Computed values

formula, space group, case, theory, remark, cell volume per atom [A^3/atom]
Nb3Si5C6Ge2, P3m1, -, rev-vdW-DF2, -, 13.4
LaCe2Sn3Bi6, C2/m, +2% uniaxial strain along [010], PBEsol, -, 28.2
La6P2SbAs3, Cm, -, PET-OMat-S (machine-learned potential), -, 29.9
hafnium titanium nickel silicide (HfTiNi2Si2), Amm2, +3% (001) biaxial strain, SevenNet-l3i5 (machine-learned potential), doubtful: it relaxed to a cell whose proportions differ from the given one's by over 8%, 14.7